{"formula": "monoclinic BaSrCa2Zn4Sn4", "sg": "C2/m", "xc": "BEEF-vdW", "remark": "doubtful: it includes the strain energy of another functional's geometry", "heat of formation [eV/atom]": -0.50}
{"formula": "tetragonal Ba4Rh2Au2CN", "sg": "I4/mmm", "xc": "OFR2", "remark": "doubtful: it includes the strain energy of another functional's geometry", "heat of formation [eV/atom]": -0.54}
{"formula": "monoclinic KBiSSe", "sg": "Cm", "xc": "PET-OMAD-S+D3(BJ) (machine-learned potential)", "heat of formation [eV/atom]": -0.88}
{"formula": "hexagonal Pt2SnSi2", "sg": "P63/mmc", "xc": "LDA", "heat of formation [eV/atom]": -0.62}